Simulation summary

[r2SCAN+U] LaCr₄Am₃O₁₂ in Pm: main component V_zz of the EFG tensor at La = 15.0 ×10²¹ V/m², asymmetry parameter η of the La EFG tensor = 0.41, La quadrupolar coupling constant C_Q (absolute value) = 74.9 MHz, highest nuclear quadrupole resonance frequency of lanthanum = 15.8 MHz
[r2SCAN+U] Tutton salt Tl₂Cu(SeO₄)₂·6H₂O: main component V_zz of the EFG tensor at Tl = -2.24 ×10²¹ V/m², asymmetry parameter η of the Tl EFG tensor = 0.96, main component V_zz of the EFG tensor at Cu = -22.0 ×10²¹ V/m², asymmetry parameter η of the Cu EFG tensor = 0.43, Cu quadrupolar coupling constant C_Q (absolute value) = 117 MHz, highest nuclear quadrupole resonance frequency of copper = 60.1 MHz
[r2SCAN] stibiotantalite (TaSbO₄): main component V_zz of the EFG tensor at Ta = 24.0 ×10²¹ V/m², asymmetry parameter η of the Ta EFG tensor = 0.17, Ta quadrupolar coupling constant C_Q (absolute value) = 1842 MHz, highest nuclear quadrupole resonance frequency of tantalum = 394 MHz, main component V_zz of the EFG tensor at Sb = -34.1 ×10²¹ V/m², asymmetry parameter η of the Sb EFG tensor = 0.27
[r2SCAN] Y₅MgS₆ in C2/m: main component V_zz of the EFG tensor at Mg = -0.16 ×10²¹ V/m², asymmetry parameter η of the Mg EFG tensor = 0.09, Mg quadrupolar coupling constant C_Q (absolute value) = 0.758 MHz, highest nuclear quadrupole resonance frequency of magnesium = 0.227 MHz
[r2SCAN+rVV10] ordered Cs₁.₅K₀.₅NaAs in P3m1: main component V_zz of the EFG tensor at K = 0.44 ×10²¹ V/m², asymmetry parameter η of the K EFG tensor = 0.00, K quadrupolar coupling constant C_Q (absolute value) = 0.635 MHz, highest nuclear quadrupole resonance frequency of potassium = 0.317 MHz
[r2SCAN] Co2Pt3Zn in P4/mmm: main component V_zz of the EFG tensor at Co = -6.47 ×10²¹ V/m², asymmetry parameter η of the Co EFG tensor = 0.00, Co quadrupolar coupling constant C_Q (absolute value) = 65.7 MHz, highest nuclear quadrupole resonance frequency of cobalt = 14.1 MHz, main component V_zz of the EFG tensor at Zn = -2.45 ×10²¹ V/m², asymmetry parameter η of the Zn EFG tensor = 0.00
[r2SCAN+rVV10] YCuSnTeSe2 in Cmcm: main component V_zz of the EFG tensor at Sn = 4.05 ×10²¹ V/m², asymmetry parameter η of the Sn EFG tensor = 0.37, main component V_zz of the EFG tensor at Te = -18.4 ×10²¹ V/m², asymmetry parameter η of the Te EFG tensor = 0.51, main component V_zz of the EFG tensor at Se = 6.86 ×10²¹ V/m², asymmetry parameter η of the Se EFG tensor = 0.58
[r2SCAN] LaY₂Cu₄Ga₂ in C2/m: main component V_zz of the EFG tensor at Ga = 2.42 ×10²¹ V/m², asymmetry parameter η of the Ga EFG tensor = 0.24, Ga quadrupolar coupling constant C_Q (absolute value) = 10.0 MHz, highest nuclear quadrupole resonance frequency of gallium = 5.06 MHz
[r2SCAN] Ti₄InC in Cmcm: main component V_zz of the EFG tensor at In = -2.96 ×10²¹ V/m², asymmetry parameter η of the In EFG tensor = 0.10, In quadrupolar coupling constant C_Q (absolute value) = 55.3 MHz, highest nuclear quadrupole resonance frequency of indium = 9.21 MHz, main component V_zz of the EFG tensor at C = 0.65 ×10²¹ V/m², asymmetry parameter η of the C EFG tensor = 0.06
[r2SCAN] ordered Nb₃In₀.₇₅Al₀.₂₅ in Pmmm: main component V_zz of the EFG tensor at Al = -0.54 ×10²¹ V/m², asymmetry parameter η of the Al EFG tensor = 0.37, Al quadrupolar coupling constant C_Q (absolute value) = 1.90 MHz, highest nuclear quadrupole resonance frequency of aluminum = 0.555 MHz
[r2SCAN] La₂Au₃Zn₄Ge in P-4m2: main component V_zz of the EFG tensor at La = 5.33 ×10²¹ V/m², asymmetry parameter η of the La EFG tensor = 0.60, La quadrupolar coupling constant C_Q (absolute value) = 26.5 MHz, highest nuclear quadrupole resonance frequency of lanthanum = 5.47 MHz, main component V_zz of the EFG tensor at Ge = -12.0 ×10²¹ V/m², asymmetry parameter η of the Ge EFG tensor = 0.00
[r2SCAN] YMg3Ag2 in P63/mmc: main component V_zz of the EFG tensor at Y = -3.27 ×10²¹ V/m², asymmetry parameter η of the Y EFG tensor = 0.00, main component V_zz of the EFG tensor at Ag = 1.10 ×10²¹ V/m², asymmetry parameter η of the Ag EFG tensor = 0.00
[r2SCAN] ordered RhIn₀.₅Ga₀.₅ in P4/mmm: main component V_zz of the EFG tensor at Rh = 1.58 ×10²¹ V/m², asymmetry parameter η of the Rh EFG tensor = 0.00, main component V_zz of the EFG tensor at In = -3.90 ×10²¹ V/m², asymmetry parameter η of the In EFG tensor = 0.00, In quadrupolar coupling constant C_Q (absolute value) = 72.9 MHz, highest nuclear quadrupole resonance frequency of indium = 12.1 MHz
[r2SCAN] AgCd₂GaO₄ in I-42m: main component V_zz of the EFG tensor at Ag = 9.44 ×10²¹ V/m², asymmetry parameter η of the Ag EFG tensor = 0.00, main component V_zz of the EFG tensor at Cd = 3.93 ×10²¹ V/m², asymmetry parameter η of the Cd EFG tensor = 0.00, main component V_zz of the EFG tensor at Ga = 0.42 ×10²¹ V/m², asymmetry parameter η of the Ga EFG tensor = 0.00
[r2SCAN+rVV10] CsZrPS₅ in P-1: main component V_zz of the EFG tensor at Cs = -2.61 ×10²¹ V/m², asymmetry parameter η of the Cs EFG tensor = 0.24, Cs quadrupolar coupling constant C_Q (absolute value) = 0.217 MHz, highest nuclear quadrupole resonance frequency of cesium = 0.046 MHz, main component V_zz of the EFG tensor at Zr = 3.67 ×10²¹ V/m², asymmetry parameter η of the Zr EFG tensor = 0.62
[r2SCAN] Y₄CoSn₈ in Pmm2: main component V_zz of the EFG tensor at Co = -2.14 ×10²¹ V/m², asymmetry parameter η of the Co EFG tensor = 0.70, Co quadrupolar coupling constant C_Q (absolute value) = 21.8 MHz, highest nuclear quadrupole resonance frequency of cobalt = 4.42 MHz